Computed values

At the r2SCAN-D4//ωB97X-D3(BJ) level, gaseous CrO2 (name: chromium dioxide) (remark: not checked against measurements; the double hybrid and the other functionals disagree) shows a vertical ionisation energy (VIE) of 10.01 eV.
According to r2SCAN meta-GGA, N_O in amorphous In-Ga-Zn-O (In:Ga:Zn = 2:1:2) (average over sites) (remark: a learned potential made the glass; not checked against measurements, and a related check on crystals missed; a single hole may be bound too weakly) has an effective U parameter (correlation energy) of 0.15 eV.
According to transition-state theory on optB88-vdW//r2SCAN+rVV10 (no better than guessing on published processes), the initial uptake of MoCl5 after the inhibitor ethanol (100 Pa; a full layer wherever it stays) on bare TiN(100) versus amorphous SiO2 with 4.1 OH per nm² (precursor at 10 Pa) (remark: r2SCAN+rVV10 missed its lab check on sticking probabilities; first steps on ideal surfaces, not a film's selectivity; one patch of a glass that a learned potential made; the limits are for a further step that takes 1 s or no time; the slab has a lower form; this approach missed its lab check on selectivity; uptake on TiN(100) is rough) has a lower limit of lg(r_TiN(100)/r_SiO2) at 250 °C of -6.5 and an upper end of the estimated range of log10 of the TiN(100)-to-SiO2 uptake rate ratio at 250 °C of 0.0.
At the r2SCAN meta-GGA level, an O atom (bonded to 1 In and 2 Zn; 3.17 Å from the defect) at interstitial H (charge -1; as H on metal; nearest metals Zn at 1.7 Å, In at 2.1 Å, Ga at 2.2 Å, In at 3.2 Å and In at 3.7 Å) in amorphous 4:1:1 indium-gallium-zinc oxide (remark: such values missed their lab check; a learned potential made the glass; usually not the lowest form at this charge; includes a lasting rearrangement of the glass) shows a ¹⁷O quadrupolar coupling constant C_Q of 3.58 MHz and an EFG asymmetry parameter η of 0.77.